RPBE run on LaLuAl2O6 (lanthanum lutetium aluminum oxide) in Fm-3m finished: ΔE_f = -2.91 eV atom⁻¹